First-principles data

Q: What does SevenNet-0 (machine-learned potential) give for Sc2CO (#156) (using the Ga2CO cell parameters)?
A: The lowest optical phonon at the zone centre (negative if imaginary) is 74.80 cm⁻¹.

Q: What does GGA-PBE give for BaCd2P2 (#164) (-0.8% (0001) biaxial strain)?
A: The lowest optical phonon at the zone centre (negative if imaginary) is 67.91 cm⁻¹.

Task: estimate the GGA-PBE result for Ga5AlN6 (P3m1) (-2.4% biaxial strain in the (10-10) plane).
Answer: lowest optical phonon at the zone centre (negative if imaginary) 76.25 cm⁻¹, mean electronic relative permittivity 5.572 and long-wavelength refractive index (mean over directions) 2.360

Task: estimate the PET-OMAD-S+D3(BJ) (machine-learned potential) result for 6H-CdI2 (P-3m1) (-3% biaxial strain in the (0001) plane).
Answer: lowest optical phonon at the zone centre (negative if imaginary) 17.93 cm⁻¹

Q: What does PET-MAD-S 1.6 (machine-learned potential) give for Ag3InGa2C3 (#189)?
A: The lowest optical phonon at the zone centre (negative if imaginary) is 44.83 cm⁻¹.

Task: estimate the PET-OMat-S (machine-learned potential) result for CuCrS2 (R3m) (+3% biaxial strain in the (0001) plane).
Answer: lowest optical phonon at the zone centre (negative if imaginary) 61.08 cm⁻¹

Q: What does GGA-PBEsol give for Bi3Sb (R3m) (+1.5% biaxial strain in the (0001) plane)?
A: The lowest optical phonon at the zone centre (negative if imaginary) is 48.48 cm⁻¹.

Q: What does PET-OMat-S (machine-learned potential) give for Al8P3As5 (#38)?
A: The lowest optical phonon at the zone centre (negative if imaginary) is 75.98 cm⁻¹.

Q: What does r²SCAN give for D022 TaAl3 (I4/mmm)?
A: The lowest optical phonon at the zone centre (negative if imaginary) is 163.3 cm⁻¹.

Task: estimate the GFN1-xTB (tight binding) result for wurtzite GaAs (#186) (+2.4% [11-20] uniaxial strain).
Answer: lowest optical phonon at the zone centre (negative if imaginary) 47.08 cm⁻¹

Task: estimate the SevenNet-l3i5 (machine-learned potential) result for InAl2As3 (#156) (+2.4% [0001] uniaxial strain).
Answer: lowest optical phonon at the zone centre (negative if imaginary) 52.32 cm⁻¹

Task: estimate the revPBE+D3(BJ) result for InAlPSb (#25) (+2% (001) biaxial strain).
Answer: lowest optical phonon at the zone centre (negative if imaginary) 59.20 cm⁻¹